{"compound": "CaRhGa3(100) surface", "space_group": "I4mm", "system": "6.3 Å film", "method": "PBEsol+DMFT", "largest lasting moment of a d shell in the paramagnet [μB]": 0.038, "largest instantaneous moment of a d shell [μB]": 1.130, "mass enhancement of the quasiparticles": 1.029}
{"compound": "Sc2Ir5P2", "space_group": "P4/mmm", "system": "Pt_Ir (14-fold site), 1 in 20", "method": "SevenNet-0 (machine-learned potential)", "substitution energy [eV]": -0.79}
{"compound": "ordered Cd0.6Zn0.4Te", "space_group": "Cm", "method": "r²SCAN+rVV10", "electron effective mass [electron masses]": 0.09}
{"compound": "Ni2Ge", "space_group": "P63/mmc", "system": "Be_Ni (14-fold site), 1 in 24", "method": "HSE06 hybrid DFT", "substitution energy [eV]": -0.14}
{"compound": "Sc5Te4", "space_group": "I4/m", "system": "neutral He interstitial, 27-atom cell", "method": "mBEEF", "density of states within about 0.4 eV of the Fermi level [states/eV per atom]": 0.983}
{"compound": "ordered InP0.75Sb0.25", "system": "film, in (11-20) orientation,, about 11 Å thick ({110} on the underlying cubic axes), with As for the outermost Sb", "method": "HSE12s", "theoretical smallest direct gap [eV]": 1.392}
{"compound": "PdAuAg4(010) surface", "space_group": "C2/m", "system": "4.1 Å film", "method": "HSE06 hybrid DFT", "remark": "doubtful", "density of states within about 0.2 eV of the Fermi level [states/eV per atom]": 0.245}
{"compound": "Cr2Pd9Sb", "space_group": "P4/mmm", "system": "neutral V_Pd (site 4 of 4), 24-atom cell", "method": "r2SCAN meta-GGA", "density of states within about 0.4 eV of the Fermi level [states/eV per atom]": 0.900, "spin polarisation near the Fermi level [%]": 43.87, "net spin moment of the cell [μB]": 13.49, "largest spin moment on one atom [μB]": 3.546}
{"compound": "Ti5MoZn4", "space_group": "P4/mmm", "system": "(110) surface, 4.5 Å film", "method": "DFT (PBEsol)", "density of states within about 0.2 eV of the Fermi level [states/eV per atom]": 1.364}
{"compound": "LaAl2Si2", "space_group": "P-3m1", "system": "neutral Al_i, 45-atom cell, from the pure elements", "method": "r2SCAN meta-GGA", "formation energy [eV]": 0.92}
{"compound": "SrIrCoSi2(100) surface", "space_group": "I-4m2", "system": "8.0 Å film", "method": "optB88-vdW", "work function [eV]": 3.71}
{"compound": "ZrNbGa(100) surface", "space_group": "I4/mmm", "system": "3.8 Å film", "method": "HSE12s", "density of states within about 0.2 eV of the Fermi level [states/eV per atom]": 1.116}
{"compound": "InTaO4", "space_group": "C2/m", "system": "(001) surface, 6.6 Å film", "method": "DFT (PBEsol)", "surface energy [J/m²]": 1.15}
{"compound": "Hf4GeSi", "space_group": "I422", "system": "(100) surface, 9.8 Å film", "method": "DFT (PBEsol)", "density of states within about 0.2 eV of the Fermi level [states/eV per atom]": 0.708}
{"compound": "ordered LaIn0.5Ga0.5", "space_group": "P4/mmm", "system": "Zn_Ga, 1 in 8", "method": "r²SCAN+SOC", "remark": "doubtful: it includes the strain energy of another functional's geometry", "substitution energy [eV]": 0.48}
{"compound": "Fe13Si3", "space_group": "Pm-3m", "system": "neutral V_Fe (site 4 of 4), 32-atom cell", "method": "DFT (PBEsol)", "mean outward shift of the defect site's first shell of neighbours [Å]": -0.082, "largest shift of a host atom [Å]": 0.097}